Computed values

Crystal	Symmetry	Case	Theory	Lattice constant a [Å]	Lattice constant b [Å]	Lattice constant c [Å]	Density [g/cm³]	Mean distance to the nearest neighbour [Å]	Shortest distance from Sb to its first shell of neighbours [Å]
Sb2STe2	P2/m	uniaxial strain ∥ [010]: +1%	HSE06+D3	7.089	4.167	10.33	5.880	2.796	2.608